Calculated properties

gaseous Ga(NCO)3, name: tris(isocyanato)gallium by ωB97M-V//ωB97X-D3(BJ) -> Ga(4s) character of the attached electron's orbital at the anion's equilibrium geometry 36 %, Ga(4p) character of the attached electron's orbital at the anion's equilibrium geometry 31 %, N(2p) character of the attached electron's orbital at the anion's equilibrium geometry 12 %, O(2p) character of the attached electron's orbital at the anion's equilibrium geometry 7 %, C(2p) character of the attached electron's orbital at the anion's equilibrium geometry 5 %, added-electron orbital character not attributable to occupied free-atom shells (geometry-optimized anion) 5 %
gaseous GaF2(OH), name: difluoro(hydroxo)gallium by ωB97M-V//ωB97X-D3(BJ) -> Ga(4s) character of the attached electron's orbital at the anion's equilibrium geometry 42 %, Ga(4p) character of the attached electron's orbital at the anion's equilibrium geometry 22 %, F(2p) character of the attached electron's orbital at the anion's equilibrium geometry 14 %, O(2p) character of the attached electron's orbital at the anion's equilibrium geometry 10 %, added-electron orbital character not attributable to occupied free-atom shells (geometry-optimized anion) 10 %, excess-electron orbital RMS radius (optimised anion) 1.8 Å
gaseous GaBr2I, name: dibromoiodogallium by ωB97M-V//ωB97X-D3(BJ) -> Ga(4s) character of the attached electron's orbital at the anion's equilibrium geometry 33 %, Br(4p) character of the attached electron's orbital at the anion's equilibrium geometry 25 %, Ga(4p) character of the attached electron's orbital at the anion's equilibrium geometry 19 %, I(5p) character of the attached electron's orbital at the anion's equilibrium geometry 17 %, added-electron orbital character not attributable to occupied free-atom shells (geometry-optimized anion) 7 %, excess-electron orbital RMS radius (optimised anion) 2.3 Å
gaseous GaMeI, name: iodo(methyl)gallium by ωB97M-V//ωB97X-D3(BJ) -> Ga(4s) character of the attached electron's orbital at the anion's equilibrium geometry 31 %, Ga(4p) character of the attached electron's orbital at the anion's equilibrium geometry 25 %, C(2p) character of the attached electron's orbital at the anion's equilibrium geometry 19 %, I(5p) character of the attached electron's orbital at the anion's equilibrium geometry 14 %, added-electron orbital character not attributable to occupied free-atom shells (geometry-optimized anion) 5 %, excess-electron orbital RMS radius (optimised anion) 2.2 Å
gaseous GaCl(OiPr), name: chloro(isopropoxo)gallium by ωB97M-V//ωB97X-D3(BJ) -> Ga(4s) character of the attached electron's orbital at the anion's equilibrium geometry 45 %, Ga(4p) character of the attached electron's orbital at the anion's equilibrium geometry 19 %, Cl(3p) character of the attached electron's orbital at the anion's equilibrium geometry 18 %, O(2p) character of the attached electron's orbital at the anion's equilibrium geometry 9 %, excess-electron orbital RMS radius (optimised anion) 2.0 Å
gaseous GaMe(OiPr), name: isopropoxo(methyl)gallium by ωB97M-V//ωB97X-D3(BJ) -> Ga(4s) character of the attached electron's orbital at the anion's equilibrium geometry 32 %, Ga(4p) character of the attached electron's orbital at the anion's equilibrium geometry 29 %, C(2p) character of the attached electron's orbital at the anion's equilibrium geometry 18 %, O(2p) character of the attached electron's orbital at the anion's equilibrium geometry 6 %, H(1s) character of the attached electron's orbital at the anion's equilibrium geometry 4 %, added-electron orbital character not attributable to occupied free-atom shells (geometry-optimized anion) 7 %
gaseous GaOI, name: iodooxogallium by ωB97M-V//ωB97X-D3(BJ) -> Ga(4s) character of the attached electron's orbital at the anion's equilibrium geometry 33 %, O(2p) character of the attached electron's orbital at the anion's equilibrium geometry 26 %, I(5p) character of the attached electron's orbital at the anion's equilibrium geometry 22 %, Ga(4p) character of the attached electron's orbital at the anion's equilibrium geometry 13 %, added-electron orbital character not attributable to occupied free-atom shells (geometry-optimized anion) 7 %, excess-electron orbital RMS radius (optimised anion) 2.2 Å
gaseous GaCl2(OPh), name: dichloro(phenoxo)gallium by ωB97M-V//ωB97X-D3(BJ) -> Ga(4s) character of the attached electron's orbital at the anion's equilibrium geometry 36 %, Ga(4p) character of the attached electron's orbital at the anion's equilibrium geometry 27 %, Cl(3p) character of the attached electron's orbital at the anion's equilibrium geometry 25 %, added-electron orbital character not attributable to occupied free-atom shells (geometry-optimized anion) 7 %, excess-electron orbital RMS radius (optimised anion) 1.9 Å